Simulation summary

Compound & Space group & Case & Functional & Density of states within about 0.4 eV of the Fermi level [states/eV per atom] \\
\hline
L12 InPt$_{3}$ & - & substitutional Cu on the Pt site (Cu$_\text{Pt}$), site fraction 1/24 & HSE06 hybrid DFT & 0.507 \\
Sr5Ga2Bi & I4/mcm & - & BLYP & 0.845 \\
Mo$_{4}$C$_{3}$Si & #25 & substitutional B on the C site (B$_\text{C}$) (site 2 of 3), 16.7% B-doped & HSE06 hybrid DFT & 0.335 \\
AlGaZr$_{6}$ & #187 & neutral Zr vacancy (V$_\text{Zr}$) (site 1 of 2), 24-atom host supercell & r2SCAN meta-GGA & 0.888 \\